Ru5AuGa6 (Immm), (001) surface, 12.7 Å film / optB88-vdW (remark: doubtful: it includes the strain energy of another functional's geometry) / surface energy: 1.7 J/m²
CaO6SeTi (P312) / PBEsol / volume: 12 Å³ per atom
K2RhF6 (P-3m1) / OFR2 / density of states within about 0.4 eV of the Fermi level: 0.529 states/eV per atom / spin polarisation near the Fermi level: -61.27 % / largest spin moment on one atom: 0.670 μB
Mg2LaInSi (I4mm) / PBEsol / density of states within about 0.2 eV of the Fermi level: 0.564 states/eV per atom / shear modulus (Hill average): 30.73 GPa / Young's modulus (Hill average): 78.75 GPa / elastic constant C11: 88.54 GPa / elastic constant C12: 48.13 GPa / elastic constant C13: 46.06 GPa
Sr3GeO (Imma) / LDA / energy of formation: -1.8 eV per atom
KO2Tl (R-3m), (11-20) face, 3.4 Å thick / HSE06 / electron affinity: 2.3 eV
akimotoite (MgO3Si) (R-3), rhodium on the magnesium site (Rh_Mg), 1/14 substitution / PBEsol (remark: doubtful: differences from other cells or methods may come from unequal k-meshes, smearings or other settings) / largest spin moment on one atom: 0.700 μB
Cd2MgS4Zn (R3m), neutral antisite zinc on the magnesium sublattice (Zn_Mg), 32-atom host supercell / HSE06 / calculated widest gap near the Fermi level: 2.511 eV / calculated gap between filled and empty levels: 2.511 eV
AsB2Ga4N4P (Cm) / r²SCAN+rVV10 (remark: doubtful) / hole mass (harmonic mean over directions): 0.313 m_e
GeO7SiY2 (P43) / r2SCAN / bulk modulus: 151 GPa
NbPd2 (I4/mmm), (110) face, 9.4 Å thick / HSE06 (remark: doubtful: it includes the strain energy of another functional's geometry) / surface energy: 1.9 J/m²
ZnTe (P6422), Sn substituting for Zn, 1 in 12 / r²SCAN+rVV10 / calculated widest gap near the Fermi level: 0.552 eV / calculated gap between filled and empty levels: 0.552 eV [measured: undoped ZnTe (zincblende, F-43m): band gap = 2.28 eV (300 K)]
CS2Sc4Se (I4/mmm) / r2SCAN / density of states within about 0.4 eV of the Fermi level: 0.361 states/eV per atom / shear modulus (Hill average): 75.28 GPa / Young's modulus (Hill average): 182.4 GPa / elastic constant C11: 251.7 GPa / elastic constant C12: 34.52 GPa / elastic constant C13: 38.44 GPa
F6GaIn (R-3), (11-20) face, 7.8 Å thick / HSE06 / surface energy: 0.7 J/m²
Pd3Se8 (R-3) / vdW-DF2 / density of states within about 0.4 eV of the Fermi level: 0.566 states/eV per atom
Au2PdZn3Zr3 (P-62m) / HISS / calculated band gap: 0.0 eV